DFT results

With DFT-PBEsol, we obtain for Li2FeMn3O8 in No. 160 a density ρ of 4.549 g/cm^3, a mean distance to the closest neighbouring atom of 1.884 Å, an a-axis length of 5.680 Å, a lattice constant c of 14.21 Å and a mean distance between the iron site and the 4 closest atoms of 1.892 Å.

Calculations on CoNi3Ge2Si2 in Pmm2 (-3.6% uniaxial strain along [010]) with PET-OMat-S (machine-learned potential) (remark: doubtful) yield an energy difference ΔE with respect to the unstrained lattice of 1.282 meV atom⁻¹ and an axial stress under uniaxial loading (tensile positive) of -1.091 GPa.

Calculations on Zn2PCl in No. 187 with SevenNet-l3i5 (machine-learned potential) yield a mean atomic volume of 21.4 Å³/atom.

Calculations on Fe7Co in No. 10 with DFT-PBEsol yield an a-axis length of 2.420 Å, a unit-cell parameter b of 3.949 Å, a lattice constant c of 9.172 Å, a density ρ of 8.556 g/cm^3, a mean distance to the closest neighbouring atom of 2.417 Å and a ∠(a, c) of the conventional cell of 95.11 °.

With DFT-PBE, we obtain for NbMoTe3 in No. 11 a mean atomic volume of 24.0 Å³/atom.

Calculations on In2GaAlO6 in R3 with PBEsol+D3(BJ) (remark: doubtful: it includes the strain energy of another functional's geometry) yield an E_f of -2.11 eV per atom.

With DFT (LDA), we obtain for AsI3 in No. 148 (under uniaxial strain of -1% in the [1-100] direction) a CBM effective mass of 0.63 m0.

With PET-OMat-S (machine-learned potential), we obtain for Ta3SiGe4 in No. 215 an E_f of 0.86 eV per atom.

With rVV10, we obtain for Ge2V2Te5 in P-3m1 (-1% biaxial strain in the (0001) plane) a relative change in the (0001) interplanar spacing of 0.936 %.

Calculations on NbW2MoSe8 in No. 44 (+2.25% equibiaxial strain in (010), other strain components zero) with PBE+D3(BJ) (remark: doubtful) yield a density of states within about 0.4 eV of the Fermi energy of 0.273 states/eV per atom.

With vdW-DF, we obtain for ordered GaSe0.75S0.25 in No. 156 (+5.4% [11-20]/[0001] shear strain) an orientationally averaged effective hole mass (harmonic average) of 0.265 m0.

With PBE+D4, we obtain for Ga-II in No. 220 (biaxial ε_∥ = -1%, (111) plane) a calculated E_gap of 0.00 eV. Measurements on unstrained Ga (phase not stated) find a band gap of 0 eV (a metal, no gap).

Calculations on ordered Ba0.5Ca0.5HfO3 in No. 6 with DFT-PBEsol yield a mean atomic volume of 14.1 Å³/atom.

With DFT-PBE, we obtain for rock salt HfN in No. 225 (under 10 GPa) (remark: without LO-TO splitting) a maximum zone-center phonon frequency (no LO-TO splitting) of 513 cm^-1.

With DFT-PBE, we obtain for ordered In0.5Ga0.5AlO3 in No. 146 (biaxial ε_∥ = +2.4%, (0001) plane) an a-axis length of 5.174 Å, a lattice constant c of 13.52 Å, a density ρ of 5.315 g/cm^3, a mean distance to the closest neighbouring atom of 1.959 Å, a shortest Al–X distance (X in the first shell) of 1.910 Å and a largest Al–ligand distance in the first coordination shell of 2.042 Å.

With rev-vdW-DF2, we obtain for ordered W0.5Mo0.5STe in No. 156 (under uniaxial strain of +0.8% in the [1-100] direction) a mean atomic volume of 21.6 Å³/atom.

Calculations on NiAs2V2O8 in No. 14 with PBE+U yield a calculated band gap on the k-point mesh, which may exceed the true gap (0 if below 0.1 eV) of 0.76 eV.

Calculations on WHf4C5 in No. 166 with DFT-PBEsol yield a density ρ of 13.55 g/cm^3, a mean distance to the closest neighbouring atom of 2.260 Å, an a-axis length of 3.213 Å, a lattice constant c of 39.40 Å and a mean distance between the hafnium site and the 6 closest atoms of 2.290 Å.

With DFT-PBE, we obtain for GaAs (biaxial ε_∥ = -3%, (001) plane) an energy difference ΔE with respect to the unstrained lattice of 15.12 meV atom⁻¹ and a mean in-plane stress σ_∥ (positive = tensile) of -3.530 GPa.

With DFT-PBE, we obtain for Zr2NTe in P4/mmm an E_f of -0.09 eV per atom.

With SevenNet-0 (machine-learned potential), we obtain for KThCuS3 in Cmcm a lowest zone-center optical phonon frequency (negative if imaginary) of 37.09 cm^-1.

Calculations on InGaO3 in No. 148 (+2.25% [1-100]/[11-20] shear strain) with DFT (LDA) (remark: doubtful) yield an orientationally averaged effective hole mass (harmonic average) of 1.563 m0.

With DFT-r2SCAN, we obtain for Sr2RuTaO6 in No. 123 a density ρ of 7.180 g/cm^3, a mean distance to the closest neighbouring atom of 2.119 Å, an a-axis length of 4.005 Å, a lattice constant c of 7.976 Å and a mean distance between the ruthenium site and the 6 closest atoms of 2.016 Å.

With rev-vdW-DF2, we obtain for Cr2BiBr2I in No. 25 a mean atomic volume of 27.3 Å³/atom.